{"compound": "PtS2", "space_group": "P63mc", "system": "+1.6% biaxial strain in the (0001) plane, other dimensions held", "method": "rev-vdW-DF2", "strain energy Es [meV/atom]": 6.413, "direction-averaged in-plane stress σip (positive for tension) [GPa]": 3.567}
{"compound": "c-BAs", "system": "uniaxial [001] strain of -3%", "method": "PET-MAD-S 1.6 (machine-learned potential)", "strain energy Es [meV/atom]": 8.203, "axial stress under uniaxial loading (tensile positive) [GPa]": -6.415}
{"compound": "In2Ga4AlP7", "space_group": "Imm2", "system": "+2% uniaxial strain along [100], other dimensions held", "method": "PBEsol", "strain energy Es [meV/atom]": 3.812, "axial stress under uniaxial loading (tensile positive) [GPa]": 2.783}
{"compound": "chalcopyrite BeSiN2", "system": "+1.5% isotropic strain within the (100) plane", "method": "r2SCAN", "strain energy Es [meV/atom]": 4.796, "direction-averaged in-plane stress σip (positive for tension) [GPa]": 6.298}
{"compound": "BaTiF6", "space_group": "R-3m", "system": "uniaxial [11-20] strain of +2.4%", "method": "r2SCAN", "strain energy Es [meV/atom]": 1.971, "axial stress under uniaxial loading (tensile positive) [GPa]": 1.762}
{"compound": "L12 Ni3Sn", "system": "uniaxial [001] strain of -0.8%", "method": "PET-OMAD-S (machine-learned potential)", "strain energy Es [meV/atom]": 0.426, "axial stress under uniaxial loading (tensile positive) [GPa]": -1.341}
{"compound": "wurtzite InAs", "space_group": "P63mc", "system": "-1.5% biaxial strain in the (0001) plane", "method": "BEEF-vdW", "strain energy Es [meV/atom]": 4.414, "direction-averaged in-plane stress σip (positive for tension) [GPa]": -1.595}
{"compound": "LaAuSn", "space_group": "P63mc", "system": "-2% isotropic strain within the (0001) plane", "method": "HSE06", "strain energy Es [meV/atom]": 10.17, "direction-averaged in-plane stress σip (positive for tension) [GPa]": -3.057}